{"formula": "Mn₅Al", "sg": "Cmmm", "xc": "DFT-r2SCAN", "C11 [GPa]": 128, "C12 [GPa]": 58.2, "C13 [GPa]": 36.7, "C22 [GPa]": 111, "C23 [GPa]": 59.1, "C33 [GPa]": 121}
{"formula": "FePt₆Ag", "sg": "P4/mmm", "xc": "DFT-r2SCAN", "C11 [GPa]": 301, "C12 [GPa]": 199, "C13 [GPa]": 197, "C33 [GPa]": 303, "C44 [GPa]": 89.5, "C66 [GPa]": 91.0}
{"formula": "CsReBr₄", "sg": "Pbca", "xc": "r2SCAN+rVV10", "C44 [GPa]": 3.2, "C55 [GPa]": 6.1, "C66 [GPa]": 10.8}
{"formula": "BaFeSi", "sg": "Cmcm", "xc": "r2SCAN+rVV10", "remark": "elastically unstable", "C44 [GPa]": 3.7, "C55 [GPa]": 24.3, "C66 [GPa]": -4.7}
{"formula": "Hf₄Mn₂In₅", "sg": "P2/m", "xc": "DFT-r2SCAN", "C44 [GPa]": 72.2, "C55 [GPa]": 44.8, "C66 [GPa]": 71.9, "C15 [GPa]": -19.4, "C25 [GPa]": -1.5, "C35 [GPa]": 6.2}
{"formula": "Rb₂HgF₅", "sg": "C2/c", "xc": "DFT-r2SCAN", "C44 [GPa]": 15.6, "C55 [GPa]": 7.1, "C66 [GPa]": 6.5, "C15 [GPa]": 3.3, "C25 [GPa]": -4.3, "C35 [GPa]": -4.7}
{"formula": "BaSr₂Pt", "sg": "Cmcm", "xc": "r2SCAN+rVV10", "C44 [GPa]": 6.8, "C55 [GPa]": 12.5, "C66 [GPa]": 11.1}
{"formula": "C₈H₁₁NO₃S₂", "sg": "P1̄", "xc": "r2SCAN+rVV10", "C24 [GPa]": -4.3, "C25 [GPa]": -0.1, "C26 [GPa]": -0.2, "C34 [GPa]": 0.9, "C35 [GPa]": -1.0, "C36 [GPa]": -0.4}
{"formula": "C14H4N4F6", "sg": "P-1", "xc": "r2SCAN+rVV10", "C44 [GPa]": 3.3, "C55 [GPa]": 8.5, "C66 [GPa]": 5.7, "C14 [GPa]": -0.1, "C15 [GPa]": -1.2, "C16 [GPa]": 0.5}
{"formula": "Sr₃V₂O₆", "sg": "P1̄", "xc": "r2SCAN+U", "C44 [GPa]": 80.3, "C55 [GPa]": 75.5, "C66 [GPa]": 73.9, "C14 [GPa]": 18.0, "C15 [GPa]": -3.4, "C16 [GPa]": -6.2}
{"formula": "CaMg₄Au₅", "sg": "P4/mmm", "xc": "DFT-r2SCAN", "C11 [GPa]": 97.9, "C12 [GPa]": 72.4, "C13 [GPa]": 73.5, "C33 [GPa]": 117, "C44 [GPa]": 44.5, "C66 [GPa]": 50.5}
{"formula": "Mg₆Rh₅In", "sg": "Immm", "xc": "DFT-r2SCAN", "C44 [GPa]": 80.5, "C55 [GPa]": 49.4, "C66 [GPa]": 75.0}
{"formula": "Sr₂CeTa₂N₆", "sg": "I4/mmm", "xc": "DFT-r2SCAN", "C11 [GPa]": 270, "C12 [GPa]": 138, "C13 [GPa]": 94.6, "C33 [GPa]": 218, "C44 [GPa]": 65.5, "C66 [GPa]": 140}
{"formula": "La₅MgRe₃O₁₆", "sg": "P1̄", "xc": "DFT-r2SCAN", "C24 [GPa]": -3.1, "C25 [GPa]": 9.3, "C26 [GPa]": -6.2, "C34 [GPa]": -3.6, "C35 [GPa]": 3.7, "C36 [GPa]": -13.1}
{"formula": "Ti₂NbZn₃", "sg": "P4/mmm", "xc": "DFT-r2SCAN", "C11 [GPa]": 224, "C12 [GPa]": 63.4, "C13 [GPa]": 102, "C33 [GPa]": 176, "C44 [GPa]": 117, "C66 [GPa]": 44.8}
{"formula": "MoNi12Zn3", "sg": "P4/mmm", "xc": "DFT-r2SCAN", "C11 [GPa]": 280, "C12 [GPa]": 170, "C13 [GPa]": 173, "C33 [GPa]": 267, "C44 [GPa]": 136, "C66 [GPa]": 131}
{"formula": "Ba₅Si₂As", "sg": "I4/mcm", "xc": "DFT-r2SCAN", "C11 [GPa]": 59.6, "C12 [GPa]": 16.5, "C13 [GPa]": 18.8, "C33 [GPa]": 38.5, "C44 [GPa]": 15.8, "C66 [GPa]": 20.4}
{"formula": "FeIn(AsO₄)₂", "sg": "I4̄m2", "xc": "r2SCAN+U", "C11 [GPa]": 243, "C12 [GPa]": 72.6, "C13 [GPa]": 129, "C33 [GPa]": 368, "C44 [GPa]": 66.1, "C66 [GPa]": 34.8}
{"formula": "Na₃FeSe₃", "sg": "P2₁/c", "xc": "DFT-r2SCAN", "C44 [GPa]": 12.9, "C55 [GPa]": 14.1, "C66 [GPa]": 8.7, "C15 [GPa]": -0.2, "C25 [GPa]": -4.1, "C35 [GPa]": -1.7}
{"formula": "VFeB3", "sg": "Cmcm", "xc": "DFT-r2SCAN", "C11 [GPa]": 453, "C12 [GPa]": 148, "C13 [GPa]": 140, "C22 [GPa]": 601, "C23 [GPa]": 130, "C33 [GPa]": 613}
{"formula": "Zn3Sn", "sg": "P-1", "xc": "DFT-r2SCAN", "C45 [GPa]": 1.6, "C46 [GPa]": 2.2, "C56 [GPa]": 0.3}
{"formula": "Ni₅Ir", "sg": "Amm2", "xc": "DFT-r2SCAN", "C11 [GPa]": 394, "C12 [GPa]": 155, "C13 [GPa]": 146, "C22 [GPa]": 389, "C23 [GPa]": 163, "C33 [GPa]": 370}
{"formula": "C₁₆H₁₂FeN₆S₄", "sg": "P2₁/c", "xc": "r2SCAN+rVV10", "C11 [GPa]": 36.0, "C12 [GPa]": 12.2, "C13 [GPa]": 12.5, "C22 [GPa]": 16.6, "C23 [GPa]": 8.8, "C33 [GPa]": 20.0}
{"formula": "C₁₆H₁₄N₂OS", "sg": "P2₁", "xc": "r2SCAN+rVV10", "C11 [GPa]": 26.2, "C12 [GPa]": 8.3, "C13 [GPa]": 4.2, "C22 [GPa]": 20.6, "C23 [GPa]": 6.7, "C33 [GPa]": 20.7}